compound  theory  remark  adsorbate binding energy (negative = attractive) [eV]  E_f [reference phases: Ir(s), CH₄(g), H₂(g)] [eV]
Ir(CH₂CHCH₂)₃ adsorbate on Ir(111)  rev-vdW-DF2  this method missed its lab check  -1.36  9.40